{"formula": "Ti2SiCrC4", "sg": "P3m1, No. 156", "xc": "r²SCAN+SOC", "magnetic moment [μ_B/atom]": 0.25}
{"formula": "NaLiZnO2", "sg": "P3m1", "case": "-3.6% uniaxial strain along [0001], other dimensions held", "xc": "HSE06", "theoretical band-gap energy [eV]": 3.53}